Computed values

Formula	Symmetry	Case	Functional	Volume [Å³/atom]
ordered Hf0.75Ti0.25P	No. 13	-	MACE-MPA-0 (machine-learned potential)	17.1
Pd1 S2 Ti1	No. 187	-	r2SCAN+rVV10	17.7
As4 Ge1 S8	No. 216	P = 4.5 GPa	DFT-PBEsol	20.2
Cu2 Hg1 S1 Sn1 Te3	No. 8	uniaxial [010] strain of +3%	DFT-PBEsol	27.4